Computed values

clean surface of InGaZnO4 in the amorphous phase, F atom (in a molecule with no bond to the surface; bonded to Cl; 0.4 Å above the adsorbate-free surface's top heavy atom) of intact adsorbed ClF3, coverage 0.86 per nm² / r2SCAN on r2SCAN+rVV10 geometries (remark: one small patch, and a learned potential made the glass; partly dissociated, with a bond stretched by over 18%; at best metastable, as a reacted form is lower; less sure, as electrons probably drifted into a level that the hole pulls down) / QTAIM charge of F in the presence of the core hole, including the hole's charge: 0.08 e / ΔN_Bader of the adsorbate (core-hole state minus ground state, overestimates charge transfer): 0.40
amorphous In2O3, In atom (with a share of the trapped electrons; neighbours O at 2.05, 2.07 and 2.29 Å; nearest metal In at 2.87 Å; 1.62 Å from the defect) at an O vacancy (charge 0; the missing O was bonded to 4 In; nearest metals In at 1.6 Å, In at 1.8 Å, In at 2.2 Å, In at 2.5 Å and In at 3.6 Å) / DFT (r2SCAN) (remark: not checked against measurements; a learned potential made the glass; with the core hole its sign may differ) / initial-state In 1s binding energy relative to the average for indium in the defect-free film: 0.29 eV / change in the atom's initial-state In 1s binding energy on introducing the defect: 0.33 eV
gas-phase reaction (CuCl)2 → 2 CuCl / B2GP-PLYP-D3(BJ)//ωB97X-D3(BJ) (remark: not checked against measurements) / dissociation energy at 0 K: 2.24 eV
4H-SiC, nearest-neighbor H_i–Cl_C pair, 4H polytype, charge -1, spin 1/2, on the hexagonal site of C, about C1 symmetry, nucleus: C with 4 Si at 1.84 to 1.89 Å, 1.84 Å from the atom with the most spin / PBEsol on HSE06 geometries / isotropic HFCC for ¹³C: 17.3 MHz / ¹³C anisotropic hyperfine parameter b (A∥ = a + 2b): 2.32 MHz / ∫(ρ↑ − ρ↓) dV over the atom's Voronoi cell: 0.029 electrons
C (space group Fd-3m), interstitial Na, charge +1, no free-carrier scattering, 1e20 defects/cm³ / r2SCAN + T-matrix and Boltzmann transport (remark: this method missed its lab check on dopants that give free carriers) / lattice thermal conductivity at room temperature with defect scattering from force-constant changes only (defect mass neglected): 695 W m-1 K-1
gaseous Mo(NtBu)2(OH), name: bis(tert-butylimido)(hydroxo)molybdenum / PBE0-D3(BJ)//ωB97X-D3(BJ) (remark: not checked against measurements) / vertical ionization energy: 7.45 eV / AIE: 6.94 eV / vertical electron affinity (VEA): 0.99 eV / electron affinity E(optimized neutral) − E(optimized anion): 1.19 eV / vertical detachment energy of the anion: 1.21 eV
pristine Rh(111), N atom (in H3N2; bonded to H and N, and to 2 Rh of the surface) of the adsorbed product of the step N2H4 → NHNH2* + H* (N2H4 dissociates at a bond to H), coverage 1.01 per nm² / RPBE ΔSCF on r2SCAN+rVV10 geometries (remark: the product may have lower forms) / binding energy of the N 1s photoemission line (zero at the Fermi level, calibrated using one measured line): 399.31 eV
LaAuAl (space group Pnma), r2SCAN structure, axes b < c < a / hybrid DFT (HSE06) / ballistic conductance per unit area across the (001) plane: 0.344 ×10¹⁵ S/m² / ballistic conductance per unit area across the (100) plane: 0.415 ×10¹⁵ S/m² / ballistic conductance per unit area across the (010) plane: 0.444 ×10¹⁵ S/m² / ballistic conductance per unit area across the (110) plane: 0.432 ×10¹⁵ S/m² / ballistic conductance per unit area across the (101) plane: 0.395 ×10¹⁵ S/m² / ballistic conductance per unit area across the (011) plane: 0.417 ×10¹⁵ S/m²
1T-HfSe2 monolayer, free-standing, with one top-side Se point vacancy and one Ga atom, where it lands from below / r2SCAN+rVV10 (remark: this method missed its lab check) / vertical displacement from the sheet midplane, upward positive: -3.29 Å
(110)-oriented germanium with hydrogen surface termination outside the reaction site, band of the Si-H stretch of SiH bonded to two Cl and Ge (one mode per cell) at the reacting site after the step SiH2Cl2(g) → SiHCl2* + H* (at two bonded surface atoms (bare Ge and bare Ge)), 1.4 nm² cell / r2SCAN+rVV10 (remark: the product may have lower forms) / average bond length for the stretching mode: 1.475 Å / longitudinal Cartesian force constant between the bonded atoms: 17.5 eV/Å²
ZnO:Mo (P63mc, [Mo] = 1.2×10²¹ cm⁻³, 2.78% of Zn sites), periodic array of neutral dopants, at the undoped r2SCAN lattice, site symmetry 3m, no spin-orbit coupling / TASK on r2SCAN geometries (remark: not checked against measurements; one dopant per cell can't show mixed charge states; dopant states pin the Fermi level, so the carrier count is an estimate) / free electrons per dopant: 1.71
bare Mo(110) surface, reaction Mo(cht)(CO)3 → Mo(cht)(CO)2* + CO* (Mo(cht)(CO)3 = tricarbonyl(cycloheptatriene)molybdenum) at a full inhibitor layer of bis(dimethylamino)dimethylsilane (bound by SiMe2(NMe2)2 → SiC6H17N2* + ½ H2; 2.0 per nm²), 1.54 nm² cell / r2SCAN+rVV10 (remark: not checked against measurements; the inhibitors move aside, over an unknown barrier) / energy change of reaction from isolated reactants to adsorbed products: -3.32 eV